We ran MACE-MPA-0 (machine-learned potential) on rock-salt ScN and found that its modulus of rigidity (Hill average) is 163.6 GPa, its Hill Young's modulus EH is 381.8 GPa, its elastic stiffness coefficient c11 is 384.1 GPa, its elastic stiffness coefficient c12 is 94.13 GPa, its elastic stiffness coefficient c44 is 177.4 GPa and its polycrystalline Poisson's ratio ν (Hill average) is 0.167.
We ran GFN1-xTB (tight binding) on SnSi4Ge5 (I-4m2) (-3.6% biaxial strain in the (001) plane) and found that its cell volume per atom is 23 Å³/atom.
When ZrTiS4 (P-3m1) (+2% biaxial strain in the (0001) plane) is calculated with SevenNet-0+D3(BJ) (machine-learned potential), the strain-induced change in total energy is 7.296 meV per atom and the mean in-plane stress (negative in compression) is 2.887 GPa.
We ran LDA on NbScCl8 (P2, no. 3) (remark: doubtful) and found that its electron effective mass is 2.66 m_0.
When ZnMgO2 (Pmn21, no. 31) ((001)-plane biaxial strain: -1%) is calculated with PBE+D3(BJ), the cell volume per atom is 13 Å³/atom.
When W3Mo (Fm-3m, no. 225) (+2% equibiaxial strain in (001), other strain components zero) is calculated with PBEsol, the strain-induced change in total energy is 25.04 meV per atom and the mean in-plane stress (negative in compression) is 13.34 GPa.
We ran PBE on Ge3Si3N8 (Imm2, no. 44) and found that its formation enthalpy is -0.4 eV atom⁻¹.
When VAl3O6 (R3) (+2% biaxial strain in the (0001) plane, other dimensions held) is calculated with PBE (remark: doubtful), the strain-induced change in total energy is 11.81 meV per atom.
When PbZrBa2O6 (I4/m, no. 87) ((001)-plane biaxial strain: +1.6%) is calculated with LDA, the electron effective mass is 0.38 m_0.
When Al3GaN4 (Pm, no. 6) (shear strain of +2.4% between the [100] and [010] directions) is calculated with r2SCAN, the orientationally averaged effective hole mass (harmonic average) is 0.797 m_0, the strain-induced change in total energy is 2.193 meV per atom and the shearing stress is 2.737 GPa.
When Al6Ni4HfBa (P6/mmm, no. 191) (-3% uniaxial deformation along [1-100]) is calculated with MACE-MPA-0 (machine-learned potential), the strain-induced change in total energy is 5.522 meV per atom and the uniaxial stress σ (positive in tension) is -3.752 GPa.
We ran LAK on Pb2Si3C3Sn2 (R3m, no. 160) (remark: doubtful: it includes the strain energy of another functional's geometry) and found that its formation enthalpy is 0.5 eV atom⁻¹.